Relaxed structures from a DFT study of these cases:
- C on O's site with added H near the interface of amorphous HfO2 on amorphous InGaZnO4
- C on O's site near the interface of amorphous HfO2 on amorphous InGaZnO4

They can include metastable forms and reference structures, such as a clean host or a free molecule. Learned potentials proposed many of the starting structures, and made any amorphous part.

A periodic cell (CGa20Hf40In20O159Zn20, charge +3, net moment 1 μB), relaxed in r2SCAN:
260
Lattice="11 0 0 0 11 0 0 0 26.3517" pbc="T T T"
O 7.864 1.157 0.126
O 6.091 8.329 0.067
In 1.76 9.382 0.178
O 5.076 0.083 0.459
O 4.421 5.663 0.463
Ga 0.804 4.346 0.571
O 3.444 8.249 0.652
In 9.654 2.053 0.909
O 10.363 5.664 0.925
Zn 5.107 1.989 0.953
O 0.115 8.169 1.204
Zn 6.888 7.226 1.472
In 5.022 9.406 1.619
O 7.193 5.257 1.671
O 7.313 9.906 1.666
O 1.8 5.387 1.77
O 0.613 2.866 1.915
In 9.416 9.453 1.869
Zn 7.364 0.77 2.033
In 1.808 1.142 2.057
O 3.529 2.255 2.132
In 3.568 6.629 2.113
Ga 8.966 5.416 2.239
O 1.869 10.139 2.151
Ga 0.525 6.686 2.336
O 8.651 7.432 2.319
O 9.429 0.566 2.539
O 6.247 2.157 2.693
O 9.089 3.509 2.68
Zn 2.842 3.986 2.716
O 5.348 7.592 2.759
Zn 6.397 4.221 3.097
O 1.898 7.536 3.195
O 4.568 4.461 3.623
O 10.357 5.85 3.577
Ga 1.379 9.22 3.661
C 5.094 10.455 3.673
Zn 4.589 2.328 3.801
In 0.053 3.765 3.8
O 10.441 9.221 3.845
O 1.192 0.955 4.138
O 4.101 10.92 4.105
Zn 8.267 2.511 4.233
O 1.92 4.16 4.425
O 7.603 5.887 4.519
In 9.096 7.491 4.522
In 10.24 0.321 4.593
In 5.761 7.135 4.783
O 3.683 6.702 4.908
O 7.304 8.622 4.909
Ga 6.835 10.348 4.889
O 8.183 0.634 5.172
O 10.07 2.663 5.233
O 6.762 3.262 5.153
O 2.149 9.435 5.312
O 3.732 2.234 5.536
In 3.571 4.668 5.612
In 2.071 0.684 6.038
Ga 7.226 4.823 6.009
Ga 3.002 7.948 6.051
O 5.98 0.121 6.337
Zn 5.357 2.192 6.392
O 5.615 5.609 6.379
O 9.897 7.487 6.445
O 0.025 10.687 6.449
O 4.766 8.454 6.629
Zn 0.368 8.757 6.857
Ga 10.6 3.076 6.993
Ga 7.755 0.935 7.136
O 1.811 7.433 7.322
O 0.071 4.787 7.419
O 8.358 4.862 7.443
Ga 4.885 10.098 7.469
O 0.997 1.931 7.553
O 3.227 4.511 7.636
Ga 9.748 6.106 7.628
O 3.151 10.724 7.619
O 9.194 2.126 7.777
O 6.534 2.207 7.809
Zn 5.54 6.982 7.768
O 8.514 10.504 7.984
Zn 1.718 5.646 8.158
In 10.433 0.367 8.423
O 7.214 7.264 8.674
O 0.602 9.514 8.816
In 7.822 3.457 9.018
O 5.79 10.411 8.998
Zn 2.024 2.307 9.131
Ga 2.387 10.01 9.217
Ga 4.187 4.534 9.312
O 4.515 6.438 9.284
O 10.29 6.703 9.334
In 7.579 9.182 9.28
Zn 5.516 1.363 9.509
O 3.95 2.661 9.523
O 3.657 8.911 9.938
O 6.104 4.46 10.04
O 2.39 5.419 10.122
Ga 10.908 8.367 10.124
O 2.126 0.483 10.215
O 7.191 1.936 10.345
O 10.115 0.904 10.375
O 9.116 3.965 10.57
In 6.345 6.579 10.57
Ga 3.162 7.155 10.566
O 9.272 9.049 10.621
Ga 9.659 5.708 10.79
O 1.356 2.769 10.917
O 1.42 7.931 11.083
O 6.47 8.761 11.078
Ga 4.899 9.812 11.122
O 5.016 0.637 11.303
In 8.379 0.637 11.402
Zn 0.66 0.6 11.555
In 3.362 1.838 11.553
Ga 1.701 4.414 11.648
O 8.198 6.433 11.613
Zn 6.717 3.284 11.766
O 0.017 5.245 11.923
O 4.55 6.743 11.888
O 3.506 3.92 12.106
In 9.868 3.239 12.47
O 0.27 9.936 12.546
In 8.585 8.433 12.582
O 4.18 9.368 12.771
O 7.943 2.158 12.911
Ga 4.454 5.221 12.893
Ga 1.064 8.325 12.979
O 8.059 10.481 13.039
O 10.768 1.536 13.168
O 6.181 4.521 13.158
O 2.615 0.985 13.29
O 2.017 6.679 13.446
O 10.394 7.485 13.372
Zn 5.491 8.218 13.473
O 1.165 3.895 13.573
Zn 7.756 5.781 13.727
O 7.196 7.603 13.836
O 9.379 4.605 13.991
Zn 10.28 10.7 13.959
Hf 0.224 5.72 14.131
Zn 3.267 10.307 14.144
Hf 1.425 2.1 14.453
Hf 7.422 0.955 14.632
O 4.248 5.497 14.719
O 1.839 8.841 14.742
O 5.651 2.244 15.055
Hf 2.988 7.117 15.267
O 4.704 8.201 15.312
Hf 5.668 4.221 15.39
O 8.97 10.869 15.394
O 0.664 0.302 15.507
O 8.429 2.351 15.72
O 7.333 5.202 15.699
O 6.081 10.82 15.723
O 2.876 2.599 15.822
O 1.642 5.637 15.826
O 0.092 2.785 15.915
O 10.19 6.012 15.912
O 3.338 10.715 16.047
Hf 9.182 4.26 16.195
Hf 4.515 1.245 16.5
Hf 10 1.152 16.567
Hf 1.302 9.723 16.701
Hf 5.835 9.028 16.754
O 7.516 8.044 16.917
O 2.396 7.839 17.136
O 10.8 8.254 17.133
O 5.367 4.275 17.326
Hf 0.591 6.401 17.431
Hf 1.757 3.339 17.453
O 10.881 4.328 17.64
O 10.466 10.595 17.833
O 5.081 7.393 17.898
O 5.841 1.46 18.023
O 8.306 4.611 17.975
Hf 6.742 6.095 18.112
Hf 9.035 8.749 18.124
O 3.456 2.26 18.243
O 9.321 1.992 18.283
O 2.246 10.244 18.347
O 2.113 5.122 18.543
O 5.09 9.91 18.512
O 1.017 1.965 18.647
O 7.952 10.395 18.57
Hf 3.541 8.48 18.975
Hf 5.196 3.207 19.112
O 8.108 7.173 19.179
Hf 9.82 3.798 19.292
O 10.595 6.101 19.32
Hf 9.644 0.441 19.62
Hf 2.533 0.834 19.65
Hf 6.293 0.242 19.713
O 5.843 5.275 19.687
O 1.667 7.749 19.687
O 9.969 8.85 20.001
O 6.818 2.498 20.143
Hf 1.39 5.733 20.349
O 4.537 1.265 20.359
O 0.471 0.149 20.618
O 8.659 4.803 20.576
O 4.264 7.591 20.645
O 2.953 9.899 20.617
O 9.671 2.215 20.728
O 0.431 4.011 20.729
O 4.129 3.828 20.752
O 8.091 0.178 20.925
Hf 9.254 6.744 20.877
Hf 0.812 9.098 21.009
O 2.246 1.958 21.386
O 5.958 9.917 21.428
Hf 4.688 5.705 21.533
Hf 7.52 3.539 21.678
Hf 0.352 2.229 21.843
O 0.159 7.005 21.76
O 7.863 7.837 21.858
O 2.55 5.918 21.98
Hf 4.165 9.206 22.206
Hf 4.106 2.327 22.256
O 6.516 5.213 22.27
Hf 7.865 9.782 22.367
O 2.053 8.665 22.63
O 10.002 9.536 22.628
O 4.012 0.213 22.807
O 6.157 2.433 22.879
O 8.951 5.702 22.912
O 5.057 7.383 23.087
O 8.751 2.853 23.16
O 4.15 4.273 23.171
Hf 1.509 6.918 23.402
O 0.531 0.807 23.483
O 0.432 3.39 23.501
Hf 7.232 6.739 23.552
O 8.467 0.151 24.084
O 7.18 8.826 24.105
Hf 9.709 4.387 24.232
O 3.242 2.135 24.261
Hf 10.356 10.415 24.378
Hf 7.329 2.027 24.511
O 3.943 9.259 24.521
O 6.084 0.371 24.612
O 0.081 6.016 24.659
O 2.928 6.295 24.72
Hf 4.081 0.248 24.805
O 5.854 5.817 24.852
O 0.542 8.666 24.93
Hf 1.215 2.021 24.993
Hf 3.96 4.318 25.114
Hf 4.55 7.387 25.227
O 8.414 6.56 25.316
O 8.163 3.715 25.424
Hf 7.211 10.063 25.742
O 5.524 3.064 25.771
O 10.661 3.307 25.875
Hf 10.119 7.312 25.866
O 2.367 0.405 26.047
O 10.869 0.717 26.049
O 2.218 3.663 25.963
O 9.193 9.322 26.016
Zn 6.723 4.741 26.205

A periodic cell (CGa20Hf40In20O159Zn20, charge +3, net moment 1 μB), relaxed in r2SCAN:
260
Lattice="11 0 0 0 11 0 0 0 26.3517" pbc="T T T"
In 1.86 9.271 0.038
O 7.784 1.128 0.149
O 5.968 8.357 0.1
O 4.428 5.526 0.436
O 5.033 0.03 0.562
Ga 0.835 4.336 0.68
O 3.314 7.897 0.697
Zn 5.149 1.976 0.922
In 9.551 2.139 0.904
O 10.431 5.736 0.964
O 0.179 8.261 1.176
Zn 6.889 7.393 1.556
In 4.606 9.33 1.587
O 7.162 5.338 1.724
O 7.322 9.864 1.711
In 1.841 1.039 1.855
In 9.441 9.508 1.855
O 0.661 2.799 1.969
O 1.786 5.291 1.984
Zn 7.334 0.721 2.067
O 3.568 2.152 2.137
O 2.388 10.04 2.053
Ga 8.956 5.502 2.25
In 3.649 6.405 2.253
Ga 0.593 6.783 2.348
O 8.701 7.476 2.283
O 9.402 0.636 2.545
O 6.285 2.215 2.617
O 9.142 3.597 2.665
O 5.317 7.675 2.753
Zn 2.853 3.757 2.883
Zn 6.301 4.188 3.063
O 1.929 7.606 3.25
O 4.496 4.708 3.499
O 10.394 5.93 3.588
Ga 1.532 9.376 3.642
Zn 4.66 1.746 3.693
In 0.108 3.901 3.764
O 10.504 9.275 3.787
O 1.318 0.513 3.961
O 4.42 9.887 4.005
C 5.222 10.77 3.975
Zn 8.346 2.579 4.208
In 10.287 0.352 4.549
O 7.672 6.007 4.526
In 9.191 7.566 4.521
O 1.962 3.973 4.597
In 5.813 7.242 4.771
O 3.731 6.779 4.94
O 7.397 8.678 4.926
Ga 6.99 10.406 4.958
O 6.789 3.351 5.051
O 8.259 0.738 5.211
O 10.218 2.639 5.157
O 3.807 1.965 5.41
O 2.135 9.41 5.418
In 3.649 4.765 5.577
In 2.114 0.623 6.023
Ga 7.284 4.889 5.956
Ga 3.071 7.978 6.127
Zn 5.399 2.231 6.315
O 5.662 5.647 6.337
O 6.07 0.137 6.402
O 9.991 7.53 6.446
O 0.05 10.748 6.426
O 4.844 8.482 6.671
Zn 0.469 8.79 6.818
Ga 10.71 3.072 6.933
Ga 7.814 1.015 7.163
O 0.141 4.791 7.373
O 8.409 4.913 7.401
O 1.895 7.428 7.398
O 1.087 1.93 7.53
Ga 4.949 10.125 7.512
O 3.322 4.48 7.594
Ga 9.832 6.121 7.593
O 3.211 10.732 7.648
O 6.573 2.312 7.745
O 9.273 2.185 7.751
Zn 5.603 6.983 7.762
O 8.547 10.563 8.002
Zn 1.793 5.615 8.136
In 10.482 0.393 8.411
O 7.255 7.29 8.686
O 0.652 9.537 8.792
In 7.877 3.515 8.983
Zn 2.076 2.289 9.136
O 5.834 10.449 9.052
Ga 2.436 10.012 9.229
Ga 4.245 4.538 9.294
O 4.557 6.441 9.266
O 10.335 6.7 9.315
In 7.631 9.208 9.281
Zn 5.557 1.405 9.514
O 3.996 2.673 9.537
O 3.715 8.92 9.946
O 6.15 4.48 10.037
O 2.438 5.411 10.102
Ga 10.955 8.366 10.082
O 2.18 0.483 10.235
O 7.253 1.962 10.286
O 10.162 0.912 10.366
Ga 3.199 7.162 10.542
O 9.148 3.985 10.564
In 6.375 6.606 10.571
O 9.327 9.045 10.603
Ga 9.692 5.727 10.78
O 1.392 2.771 10.909
O 1.457 7.94 11.066
O 6.524 8.782 11.087
Ga 4.957 9.848 11.12
O 5.08 0.679 11.334
In 8.413 0.669 11.381
Zn 0.696 0.599 11.558
In 3.4 1.849 11.575
Ga 1.726 4.42 11.632
O 8.229 6.443 11.607
Zn 6.754 3.311 11.736
O 0.051 5.261 11.913
O 4.575 6.756 11.877
O 3.514 3.929 12.129
In 9.893 3.256 12.465
In 8.606 8.443 12.558
O 0.3 9.945 12.555
O 4.223 9.4 12.765
O 7.948 2.175 12.891
Ga 4.475 5.238 12.887
Ga 1.079 8.325 12.967
O 8.115 10.502 13.019
O 10.767 1.538 13.159
O 6.198 4.532 13.151
O 2.619 0.991 13.294
O 2.031 6.682 13.446
O 10.41 7.488 13.365
Zn 5.514 8.237 13.477
O 1.152 3.89 13.571
Zn 7.768 5.795 13.723
O 7.219 7.62 13.827
Zn 10.261 10.706 13.94
O 9.385 4.614 13.984
Hf 0.232 5.723 14.128
Zn 3.277 10.307 14.137
Hf 1.416 2.096 14.453
Hf 7.421 0.969 14.619
O 4.257 5.505 14.716
O 1.848 8.842 14.741
O 5.645 2.247 15.044
Hf 2.992 7.115 15.267
O 4.704 8.21 15.306
Hf 5.673 4.224 15.381
O 8.96 10.883 15.393
O 0.649 0.305 15.511
O 8.418 2.361 15.718
O 7.333 5.212 15.695
O 6.084 10.827 15.715
O 2.862 2.603 15.825
O 1.637 5.639 15.829
O 0.083 2.788 15.919
O 10.187 6.013 15.909
O 3.34 10.722 16.038
Hf 9.174 4.267 16.195
Hf 4.503 1.254 16.491
Hf 9.988 1.155 16.578
Hf 1.281 9.719 16.686
Hf 5.829 9.04 16.751
O 7.5 8.036 16.92
O 2.383 7.838 17.133
O 10.785 8.254 17.134
O 5.362 4.267 17.318
Hf 0.572 6.4 17.432
Hf 1.733 3.339 17.451
O 10.853 4.325 17.653
O 10.434 10.59 17.837
O 5.059 7.387 17.882
O 5.816 1.457 18.029
O 8.284 4.611 17.976
Hf 6.717 6.095 18.114
Hf 9.015 8.745 18.129
O 3.433 2.264 18.248
O 9.293 1.984 18.299
O 2.23 10.245 18.324
O 2.084 5.124 18.547
O 5.067 9.898 18.509
O 0.993 1.95 18.627
O 7.922 10.384 18.57
Hf 3.514 8.471 18.943
Hf 5.176 3.204 19.108
O 8.069 7.174 19.192
Hf 9.776 3.794 19.303
O 10.551 6.105 19.324
Hf 9.613 0.431 19.633
Hf 2.497 0.831 19.638
Hf 6.266 0.237 19.717
O 5.803 5.266 19.684
O 1.637 7.746 19.675
O 9.941 8.848 20.005
O 6.784 2.504 20.16
Hf 1.341 5.733 20.345
O 4.499 1.242 20.375
O 0.45 0.137 20.609
O 8.62 4.799 20.592
O 4.24 7.576 20.629
O 2.918 9.884 20.586
O 0.402 4.001 20.723
O 9.641 2.203 20.755
O 4.1 3.81 20.75
O 8.051 0.172 20.925
Hf 9.206 6.75 20.894
Hf 0.786 9.089 21.003
O 2.21 1.94 21.391
O 5.916 9.919 21.415
Hf 4.631 5.677 21.524
Hf 7.453 3.567 21.707
O 0.124 7.015 21.761
Hf 0.317 2.236 21.859
O 7.816 7.855 21.871
O 2.51 5.909 21.968
Hf 4.128 9.179 22.134
Hf 4.066 2.305 22.26
O 6.454 5.253 22.28
Hf 7.82 9.802 22.397
O 2.039 8.656 22.623
O 9.931 9.569 22.634
O 3.955 0.123 22.873
O 6.101 2.396 22.88
O 8.898 5.722 22.916
O 8.645 2.926 23.222
O 4.114 4.246 23.155
O 4.941 7.479 23.16
Hf 1.476 6.911 23.403
O 0.483 0.817 23.492
O 0.331 3.406 23.52
Hf 7.206 6.769 23.582
O 8.396 0.179 24.084
O 7.166 8.823 24.149
O 3.176 2.127 24.259
Hf 9.621 4.442 24.307
Hf 10.281 10.439 24.393
Hf 7.25 2.024 24.553
O 0.036 6.047 24.647
O 5.998 0.337 24.669
O 2.876 6.214 24.708
O 5.848 5.826 24.841
Hf 4.003 0.254 24.852
O 0.478 8.671 24.885
O 3.636 9.266 24.889
Hf 1.112 2.071 24.999
Hf 3.911 4.263 25.111
O 8.428 6.495 25.323
Hf 4.477 7.308 25.293
O 8.128 3.677 25.55
O 5.504 3.012 25.715
Hf 7.124 10.047 25.823
O 10.645 3.395 25.939
Hf 10.108 7.335 25.888
O 10.748 0.797 26.031
O 2.195 3.635 26.008
O 9.146 9.322 26.022
O 2.252 0.47 26.089
Zn 6.663 4.785 26.268

A periodic cell (CGa20Hf40In20O159Zn20, charge +4), relaxed in r2SCAN:
260
Lattice="11 0 0 0 11 0 0 0 26.3517" pbc="T T T"
O 6.077 8.307 0.024
O 7.844 1.155 0.147
In 1.734 9.378 0.14
O 4.922 0.128 0.545
O 4.424 5.662 0.497
Ga 0.791 4.362 0.573
O 3.377 8.187 0.631
In 9.618 2.075 0.914
O 10.35 5.686 0.931
Zn 5.087 2.029 0.954
O 0.094 8.195 1.203
Zn 6.879 7.271 1.488
In 4.93 9.371 1.479
O 7.178 5.295 1.691
O 7.224 9.896 1.661
O 1.783 5.398 1.786
O 0.594 2.87 1.914
In 9.378 9.47 1.891
Zn 7.319 0.763 2.03
In 1.806 1.147 1.958
O 3.504 2.288 2.119
O 1.943 10.142 2.1
Ga 8.958 5.431 2.236
In 3.571 6.627 2.159
Ga 0.523 6.719 2.324
O 8.644 7.458 2.348
O 9.356 0.576 2.598
O 6.227 2.171 2.693
O 9.085 3.528 2.683
Zn 2.832 4.004 2.711
O 5.321 7.736 2.768
Zn 6.416 4.215 3.107
O 1.881 7.555 3.215
O 4.577 4.467 3.631
O 10.368 5.854 3.573
Ga 1.423 9.275 3.628
O 4.48 10.678 3.639
Zn 4.555 2.361 3.773
In 0.08 3.782 3.791
O 10.478 9.245 3.849
C 5.589 10.729 3.893
O 1.236 0.928 4.082
Zn 8.318 2.522 4.235
O 1.948 4.143 4.448
O 7.614 5.897 4.517
In 9.171 7.457 4.528
In 10.306 0.342 4.595
O 3.716 6.721 4.845
In 5.787 7.147 4.769
O 7.384 8.58 4.943
O 6.8 3.267 5.136
O 10.12 2.679 5.246
O 2.373 9.542 5.179
O 8.288 0.699 5.337
Ga 7.154 10.268 5.318
O 3.773 2.104 5.497
In 3.595 4.71 5.609
In 2.135 0.662 6.003
Ga 7.24 4.829 6.008
Ga 3.042 7.999 5.974
O 5.838 0.091 6.251
Zn 5.426 2.148 6.329
O 5.625 5.613 6.364
O 0.108 10.655 6.44
O 9.893 7.499 6.473
O 4.809 8.433 6.612
Zn 0.364 8.738 6.904
Ga 10.694 3.112 6.994
O 1.842 7.461 7.226
Ga 7.934 1.106 7.252
O 0.101 4.833 7.411
O 1.057 1.926 7.523
O 8.36 4.88 7.451
Ga 4.859 10.071 7.486
O 3.242 4.523 7.621
O 3.135 10.683 7.639
Ga 9.749 6.118 7.659
O 6.587 2.245 7.774
Zn 5.566 6.974 7.77
O 9.314 2.211 7.875
O 8.547 10.52 7.915
Zn 1.751 5.692 8.135
In 10.527 0.365 8.425
O 7.235 7.29 8.672
O 0.616 9.488 8.831
O 5.842 10.446 8.945
Zn 2.058 2.309 9.118
In 7.819 3.531 9.06
Ga 2.397 9.998 9.247
Ga 4.191 4.55 9.315
O 4.529 6.448 9.28
In 7.598 9.214 9.276
O 10.301 6.715 9.354
Zn 5.531 1.369 9.5
O 3.979 2.672 9.51
O 3.693 8.919 9.945
O 6.11 4.484 10.058
O 2.398 5.44 10.101
O 2.117 0.489 10.209
Ga 10.91 8.377 10.164
O 7.208 1.947 10.321
O 10.133 0.873 10.362
O 9.124 3.987 10.605
In 6.35 6.614 10.58
Ga 3.177 7.165 10.577
O 9.27 9.064 10.623
Ga 9.666 5.73 10.82
O 1.376 2.784 10.891
O 1.445 7.955 11.093
O 6.477 8.789 11.066
Ga 4.907 9.821 11.16
O 5.011 0.646 11.284
In 8.399 0.66 11.407
Zn 0.669 0.599 11.569
In 3.362 1.854 11.553
Ga 1.7 4.426 11.633
O 8.198 6.459 11.621
Zn 6.718 3.291 11.778
O 0.037 5.271 11.928
O 4.556 6.76 11.89
O 3.505 3.942 12.091
In 9.871 3.253 12.498
O 0.255 9.929 12.544
In 8.589 8.454 12.594
O 4.187 9.382 12.797
O 7.937 2.17 12.907
Ga 4.452 5.237 12.897
Ga 1.067 8.329 12.996
O 8.047 10.498 13.033
O 10.758 1.531 13.157
O 6.177 4.535 13.161
O 2.599 0.985 13.274
O 10.394 7.488 13.372
O 2.021 6.684 13.456
Zn 5.495 8.237 13.512
O 1.148 3.887 13.565
Zn 7.75 5.798 13.739
O 7.199 7.62 13.845
O 9.373 4.623 13.993
Zn 10.276 10.701 13.966
Hf 0.228 5.723 14.137
Zn 3.255 10.319 14.159
Hf 1.419 2.098 14.458
Hf 7.41 0.959 14.633
O 4.245 5.506 14.722
O 1.835 8.848 14.749
O 5.64 2.249 15.05
Hf 2.984 7.12 15.28
O 4.695 8.212 15.332
Hf 5.662 4.225 15.39
O 8.958 10.874 15.393
O 0.65 0.304 15.504
O 8.418 2.359 15.716
O 7.324 5.213 15.703
O 6.07 10.826 15.726
O 2.865 2.607 15.818
O 1.636 5.636 15.831
O 0.081 2.789 15.91
O 10.184 6.017 15.914
O 3.321 10.73 16.056
Hf 9.171 4.268 16.198
Hf 4.505 1.254 16.5
Hf 9.987 1.158 16.568
Hf 1.284 9.726 16.708
Hf 5.828 9.04 16.772
O 7.501 8.039 16.922
O 2.379 7.842 17.143
O 10.786 8.257 17.136
O 5.356 4.281 17.324
Hf 0.577 6.404 17.433
Hf 1.744 3.345 17.451
O 10.866 4.329 17.642
O 10.451 10.599 17.833
O 5.066 7.401 17.907
O 5.829 1.467 18.025
O 8.292 4.614 17.979
Hf 6.727 6.101 18.109
Hf 9.02 8.749 18.126
O 3.442 2.266 18.241
O 9.305 1.994 18.284
O 2.229 10.242 18.354
O 2.099 5.125 18.544
O 5.069 9.917 18.522
O 1.003 1.966 18.643
O 7.931 10.393 18.566
Hf 3.525 8.482 18.979
Hf 5.181 3.214 19.109
O 8.094 7.174 19.181
Hf 9.798 3.8 19.292
O 10.577 6.104 19.322
Hf 9.626 0.443 19.618
Hf 2.515 0.838 19.646
Hf 6.274 0.248 19.714
O 5.823 5.28 19.685
O 1.65 7.751 19.693
O 9.95 8.857 20.006
O 6.795 2.499 20.151
Hf 1.372 5.732 20.345
O 4.517 1.265 20.361
O 0.452 0.155 20.62
O 8.642 4.801 20.587
O 2.931 9.902 20.626
O 9.644 2.218 20.734
O 4.108 3.829 20.745
O 0.414 4.009 20.725
O 4.248 7.597 20.653
O 8.072 0.181 20.92
Hf 9.234 6.741 20.876
Hf 0.797 9.101 21.011
O 2.228 1.956 21.389
O 5.938 9.922 21.435
Hf 4.67 5.702 21.521
Hf 7.501 3.534 21.685
Hf 0.332 2.233 21.836
O 0.137 7.004 21.765
O 7.836 7.828 21.855
O 2.533 5.915 21.976
Hf 4.087 2.327 22.249
Hf 4.144 9.211 22.206
O 6.493 5.212 22.271
Hf 7.851 9.775 22.348
O 2.037 8.658 22.638
O 9.981 9.546 22.629
O 3.993 0.213 22.821
O 6.134 2.422 22.892
O 8.924 5.706 22.926
O 5.03 7.394 23.099
O 8.719 2.857 23.184
O 4.132 4.269 23.162
Hf 1.485 6.907 23.391
O 0.503 0.816 23.485
O 0.402 3.398 23.499
Hf 7.207 6.735 23.552
O 8.43 0.148 24.093
O 7.178 8.826 24.093
Hf 9.68 4.39 24.242
O 3.219 2.152 24.265
Hf 10.33 10.431 24.373
Hf 7.29 2.04 24.534
O 3.901 9.266 24.566
O 6.046 0.377 24.688
O 0.058 6.021 24.666
O 2.901 6.262 24.72
Hf 4.044 0.264 24.814
O 5.819 5.798 24.845
O 0.502 8.676 24.917
Hf 1.179 2.046 24.986
Hf 3.941 4.306 25.099
Hf 4.51 7.363 25.21
O 8.384 6.573 25.331
O 8.141 3.72 25.456
Hf 7.219 10.046 25.718
O 5.517 3.067 25.765
O 10.641 3.33 25.883
Hf 10.096 7.319 25.864
O 2.308 0.422 26.028
O 2.201 3.663 25.977
O 9.177 9.337 26.042
O 10.828 0.743 26.061
Zn 6.697 4.767 26.223
